Task: estimate the r2SCAN+rVV10 result for a free-standing (110) film of 6 cation layers cut from tetragonal (P42/nmc) HfO2 (indexed on a 3.6 × 3.6 × 5.2 Å cell, with 2 × (O replaced by NH) on each face per 26 Å² cell) (remark: not checked against measurements; it may have no barrier to the lower form; the bare film was held to its symmetry; sensitive to the arrangement of H; only metastable).
Answer: ΔIP vs. bare film (bulk VBM reference, mean of both surfaces) -1.75 eV

Task: estimate the one-shot HSE06 on r2SCAN+rVV10 orbitals and geometries result for an antipolar Pbca Hf0.5Zr0.5O2 (010) slab in vacuum (6 cation layers) (indexed on a 10.0 × 5.2 × 5.1 Å cell, Hf and Zr in alternate planes, with 2 H2O taken up on each face per 51 Å² cell) (remark: not checked against measurements; sensitive to the arrangement of H).
Answer: ΔIP vs. bare film (bulk VBM reference, mean of both surfaces) -1.43 eV

Task: estimate the one-shot HSE06 on r2SCAN+rVV10 orbitals and geometries result for an M-phase (P21/c) ZrO2 (110) film with 8 layers of metal ions and vacuum on both sides (with 1 HF taken up on each face per 39 Å² cell) (remark: not checked against measurements; sensitive to the arrangement of H).
Answer: ΔIP vs. bare film (bulk VBM reference, mean of both surfaces) 1.57 eV